Simulation summary

- monoclinic Ba₂La₂O₅ [C2/m, No. 12], ion: O, by: vacancy, directions: 3: a search for hops corrected in HSE06 (with a learned potential, which alone relaxed some or all structures) (remark: here with no correction for the supercell's size) E_m(V_O) for 3D percolation (HSE06) 1.79 eV
- Ni2Ga3 [P-3m1], (02-21) surface, no spin: r2SCAN E_surf 1.51 J m-2
- orthorhombic Li₂Pd₅Si(001) slab [Cmcm, No. 63], slab: large: BEEF-vdW, on RPBE's structures BEEF-vdW hydrogen adsorption energy E_ads -0.37 eV, BEEF-vdW sulfur adsorption energy E_ads -1.70 eV, hydrogen adsorption energy minus sulfur adsorption energy with the BEEF-vdW functional 1.34 eV
- cubic N₈Ti₇V [Fm3̄m, No. 225]: PBEsol ρ 5.63 g/cm3, energy relative to competing phases 26 meV/atom, N(E_F) 0.43 per eV per atom
- orthorhombic O₃SnTl₂ [Pnma, No. 62]: r2SCAN ΔE_f -1.29 eV/atom
- monoclinic F₅GaSn [C2/c, No. 15]: r2SCAN V/N 14.0 A^3/atom
- monoclinic Cr₃Ni₇(100) slab [C2/m, No. 12]: r2SCAN vacuum work function 4.03 eV
- orthorhombic GeNV₃ [Cmcm, No. 63]: r2SCAN magnetic moment 0.00 μB/atom
- trigonal Al₂S₃ [P3̄m1, No. 164]: r2SCAN+rVV10 sliding energy barrier 1.53 meV/Å^2
- spinel Y2CdSe4 [Fd-3m], neutral Se vacancy, Se-rich: r2SCAN+rVV10 E_f 3.66 eV
- monoclinic CaLaMgO₆Ta [Pc, No. 7]: HSE06 ΔE_f -3.22 eV/atom
- Ge3TeSe2 [P3m1]: HSE06 calculated VBM–CBM gap 0.80 eV